DFT results

With r2SCAN meta-GGA, we obtain for interstitial H near the Al2O3/GaN(0001) interface (z = 5.1 Å into the a-Al2O3 from interface 1, GaN Ga face (0001) against amorphous Al2O3, coordination 1 O (q = +1) and 1 Al (q = -1)) (remark: one site in one model; includes a wider rearrangement of the stack; the H stays a proton, with its electrons on the stack's own atoms; the same calculation in HSE06 missed its lab check) an effective correlation energy U (charge 0) of -3.73 eV.